* antiphase boundary on (0 0 1) with displacement vector 1/2[1 0 0] in fluorite PtAl2: r2SCAN + Landauer transport (remark: this method missed its lab check on pure metals' clean boundaries) areal resistance 0.499 fΩ m², mean electron reflection probability 31.6 %, Landauer conductance per unit area 0.6332 ×10¹⁵ S/m²
* amorphous Si3N4 with 4.3 NH2 and 4.3 NH per nm², reaction N-[C6H12BO2]* + MoO2Cl2 → N-MoOCl2(O[C6H12BO2])* at a full inhibitor layer of pinacolborane (bound by HBpin + H* → BC6H12O2* + H2; 1.7 per nm²), 1.16 nm² cell, gas at 10 Pa: transition-state theory on r2SCAN+rVV10 (remark: not checked against measurements; its edge-sharing tetrahedra may be unusually reactive; one patch of a glass that a learned potential made; the slab has a lower form; with estimated vibrations) log10 of the forward prefactor in s⁻¹ at 400 °C, with the adsorbed state as the initial state 13.2, log10 k$_{fwd}$ (k$_{fwd}$ in s⁻¹, adsorbed reactant) at 400 °C 1.4
* NiCl2(10-14), top Ni atom (originally bonded to 5 Cl) carrying 1 PEt3, 1.44 nm² cell: r2SCAN+rVV10 q$_{Bader}$(Ni) 0.99 e, net Bader charge of all ligands 0.29 e, outward displacement of the Ni atom 0.33 Å, shortest Ni–surface bond length 2.37 Å, residual coordination number of the Ni atom to the surface 5
* gas-phase dissociation Ni(CO)3(SMe2) → Ni(CO)3 + Me2S: ωB97M-V//ωB97X-D3(BJ) (remark: not checked against measurements) ΔE$_{diss}$(0 K) 0.74 eV
* Al in place of one Rh atom 2.3 Å below the Al/Rh-terminated RhAl(110) surface: rev-vdW-DF2 (remark: this method missed its lab check on pure metals) reaction energy ΔE for host + Al(s) → Al-substituted host + Rh(s) 1.83 eV
* GaInO$_{4}$Zn (R3m), zinc-site vanadium: DFT (r2SCAN) unpaired electron number in the q = +3 state 0.0, unpaired electron number in the q = +2 state 1, unpaired electron number in the q = +1 state 2, local magnetic moment on the V atom in charge state +2, within its PAW sphere 0.96 μ_B, local magnetic moment on the V atom in charge state +1, within its PAW sphere 1.83 μ_B
* AsTa (I4$_{1}$md), freestanding NW (wire axis ∥ [110], D = 0.43 nm), modeled as a periodic Ta$_{2}$As$_{2}$ cell of 4 atoms: DFT (r2SCAN) N$_{broken}$/N$_{bulk}$ for bonds no longer than 3.13 Å in the ideal cut 50 %, fraction of atoms with CN < CN_bulk in the ideal bulk-truncated structure 100 %
* aqueous half-reaction [FeF4(H2O)2]⁻ + e⁻ ⇌ [FeF4]²⁻ + 2 H2O: ωB97M-V/SMD//B3LYP-D4 with no outer waters and a literature proton hydration energy (remark: this method missed its lab check; the method's mean absolute error on like measurements is 0.49 V) standard reduction potential on the SHE scale -0.23 V
* diamond(100)(2×1) + 7.9 O/nm², adsorbed on the bare symmetric-dimer surface, in-plane supercell area: 1.01 nm2: RPBE//r2SCAN+rVV10 (remark: a rebuilt layer, which a real surface needn't reach; r2SCAN+rVV10 missed its lab check on level shifts; r2SCAN+rVV10's magnetism here may be an artefact) shift of the vacuum level from the unmodified surface, relative to the potential deep in the slab 1.13 eV
* gas-phase reaction Ag(iPr-amd) + H2O → Ag(OH) + HiPr-amd, iPr-amd: N,N'-diisopropylacetamidinato: transition-state theory on CCSD(T)//PBE0-D3(BJ) (remark: not checked against measurements; the saddle lies below the separated products; the reactants first form a complex; the barrier from the reactants' complex may be much higher) log10 of the pseudo-first-order rate constant in s⁻¹ at 100 Pa of co-reactant and 200 °C 0.7, log10 of the pseudo-first-order rate constant in s⁻¹ at 100 Pa of co-reactant and 300 °C 2.0, log10 of the pseudo-first-order rate constant in s⁻¹ at 100 Pa of co-reactant and 400 °C 2.9
* O vacancy with 2 of its neighboring O swapped for 2 N, near the a-HfO$_{2}$/a-In$_{2}$O$_{3}$ interface, d$_{int}$ = 0.6 Å (in a-In$_{2}$O$_{3}$, from interface #1): hybrid DFT (HSE06) (remark: one site in one model) net spin magnetic moment in charge state +1 1 μ_B, largest Hirshfeld atomic magnetic moment, on N, in charge state +1 0.85 μ_B
* Si(OEt)4 adsorbed on Si(111), with one H on each top Si atom, 0.87 intact molecules per nm²: RPBE-D3//r2SCAN+rVV10 (remark: not checked against measurements) E$_{ads}$ (negative for stable adsorption) -0.58 eV
* gas-phase reaction [Sc(OtBu)3]2 → 2 Sc(OtBu)3: a collision-limit estimate on r2SCAN-D4//PBE0-D3(BJ) (remark: not checked against measurements) upper limit of log10 k∞ (k∞ in s⁻¹) at 200 °C -7.4, upper limit of log10 k∞ (k∞ in s⁻¹) at 300 °C -1.9, upper limit of log10 k∞ (k∞ in s⁻¹) at 400 °C 2.0
* gaseous Mo(PF3)3⁻, anion of: tris(trifluorophosphine)molybdenum: ωB97M-V//ωB97X-D3(BJ) spin multiplicity of the lowest electronic state 2
* gas-phase reaction SiH3(OH) → SiH3 + OH: a collision-limit estimate on r2SCAN-D4//PBE0-D3(BJ) (remark: not checked against measurements) upper limit of log10 k∞ (k∞ in s⁻¹) at 200 °C -36.3, upper limit of log10 k∞ (k∞ in s⁻¹) at 300 °C -27.0, upper limit of log10 k∞ (k∞ in s⁻¹) at 400 °C -20.4
* monoclinic HfO$_{2}$ (P2$_{1}$/c), complex formed by hafnium-site magnesium and copper at an interstitial site, global-minimum configuration found for each charge state: DFT (r2SCAN) (remark: not checked against measurements) lowest diagonal component of the elastic dipole tensor in its principal axes, for charge state -1 and a Fermi level at the valence band edge (positive if it swells the crystal) 2.2 eV, middle eigenvalue of the elastic dipole tensor, charge state -1, E$_{F}$ at the valence band maximum (positive for lattice expansion) 5.1 eV, maximum principal elastic dipole, charge -1, E$_{F}$ − E$_{VBM}$ = 0 (positive for expansion) 10.2 eV